Formula & Space group & System & Functional & Formation energy from the elements [eV/atom] & measured \\
\hline
Cr$_{3}$Rb$_{2}$Se$_{4}$ & Cm & - & r2SCAN+rVV10 & -0.94 & - \\
ThSb3 & P4/nmm & - & r2SCAN+rVV10 & -0.60 & - \\
AsCaIMg & P3m1 & - & HSE06+D3 & -1.29 & - \\
SbSnTe & P3m1 & - & PBEsol & -0.17 & - \\
Ac$_{3}$GaO$_{6}$ & R$\bar{3}$ & no spin & r²SCAN & -3.11 & - \\
LaPS & P2$_{1}$/m & - & r2SCAN+rVV10 & -1.92 & - \\
Zr2Ir & I4/mcm & - & LDA & -0.67 & - \\
Ba$_{5}$Cu$_{42}$P$_{10}$ & P4/mmm & - & r²SCAN & -0.27 & - \\
FK$_{2}$P$_{3}$Th$_{2}$ & R$\bar{3}$m & - & r²SCAN & -1.74 & - \\
KNO & C2/m & - & HSE06+D3 & -0.86 & - \\
PRuSe & P2$_{1}$/c & - & r²SCAN & -0.54 & - \\
Th2N2Te & I4/mmm & - & HSE06 & -1.98 & - \\
calcia & F$\bar{4}$3m & - & r²SCAN & -2.97 & CaO (cubic, Fm-3m): formation enthalpy = -634.9 kJ/mol, or -3.29 eV/atom (298 K) \\
AlO$_{4}$Pa & I4$_{1}$/amd & - & r²SCAN & -3.61 & - \\
BiTaOF6 & P21 & - & r²SCAN & -3.04 & - \\
Li4MgSb2 & R-3m & - & r²SCAN & -0.68 & - \\